Calculated properties

Crystal	Symmetry	Theory	Result
Ba8In2Sn	C2/m, No. 12	DFT (r2SCAN)	ρλ product along the least favorable axis 144 ×10⁻¹⁶ Ω m²; current spin polarisation P 97 %
ZrTiCSe	P-6m2, No. 187	DFT (r2SCAN)	ρλ product along the least favorable axis 59.4 ×10⁻¹⁶ Ω m²
Ta7B4C4	Immm	DFT (r2SCAN)	ρλ product along the least favorable axis 62.6 ×10⁻¹⁶ Ω m²
V11Ru	Immm	DFT (r2SCAN)	ρλ product along the least favorable axis 7.18 ×10⁻¹⁶ Ω m²
Ca3MgZn4	P4/mmm, No. 123	DFT (r2SCAN)	ρλ product along the least favorable axis 14.2 ×10⁻¹⁶ Ω m²
Fe2Ni9Au	P4/mmm	DFT (r2SCAN)	ρλ product along the least favorable axis 11.9 ×10⁻¹⁶ Ω m²; current spin polarisation P 68 %
Y2Ru3Ga	R-3m, No. 166	DFT (r2SCAN)	ρλ product along the least favorable axis 14.0 ×10⁻¹⁶ Ω m²; current spin polarisation P -3 %
Y5RhPd2	Pbam, No. 55	DFT (r2SCAN)	ρλ product along the least favorable axis 36.1 ×10⁻¹⁶ Ω m²
TiCu2Au2	C2/m, No. 12	DFT (r2SCAN)	ρλ product along the least favorable axis 26.0 ×10⁻¹⁶ Ω m²
Pd8AuZn2	C2/m, No. 12	DFT (r2SCAN)	ρλ product along the least favorable axis 15.7 ×10⁻¹⁶ Ω m²
HoIr2Si2	P4/nmm	DFT (r2SCAN)	ρλ product along the least favorable axis 42.8 ×10⁻¹⁶ Ω m²
CaHf3Zr2N6	C2/m, No. 12	DFT (r2SCAN)	ρλ product along the least favorable axis 28.6 ×10⁻¹⁶ Ω m²
IrCuZn4	Cmcm	DFT (r2SCAN)	ρλ product along the least favorable axis 24.8 ×10⁻¹⁶ Ω m²
Ti4C2ON	P2/m, No. 10	DFT (r2SCAN)	ρλ product along the least favorable axis 14.5 ×10⁻¹⁶ Ω m²
La3Co2Ni4	C2/m, No. 12	DFT (r2SCAN)	ρλ product along the least favorable axis 101 ×10⁻¹⁶ Ω m²
Cu2MgTe3	P21/m, No. 11	r2SCAN+rVV10	ρλ product along the least favorable axis 285 ×10⁻¹⁶ Ω m²
SrAu2Zn9	I41/amd, No. 141	DFT (r2SCAN)	ρλ product along the least favorable axis 28.0 ×10⁻¹⁶ Ω m²
Ba3Pd7B2	R-3m, No. 166	DFT (r2SCAN)	ρλ product along the least favorable axis 43.8 ×10⁻¹⁶ Ω m²
Sr3Cu2Ga9	Immm, No. 71	DFT (r2SCAN)	ρλ product along the least favorable axis 36.1 ×10⁻¹⁶ Ω m²
La3AgIn2	P4/mmm	DFT (r2SCAN)	ρλ product along the least favorable axis 22.0 ×10⁻¹⁶ Ω m²; current spin polarisation P -13 %
Y5Ag2Bi	I4/mcm, No. 140	DFT (r2SCAN)	ρλ product along the least favorable axis 33.2 ×10⁻¹⁶ Ω m²
Pd8GaSn2	Immm	DFT (r2SCAN)	ρλ product along the least favorable axis 16.4 ×10⁻¹⁶ Ω m²
MoPd2Cu	P4/mmm, No. 123	DFT (r2SCAN)	ρλ product along the least favorable axis 10.5 ×10⁻¹⁶ Ω m²
HfTiB3	Cmcm, No. 63	DFT (r2SCAN)	ρλ product along the least favorable axis 24.3 ×10⁻¹⁶ Ω m²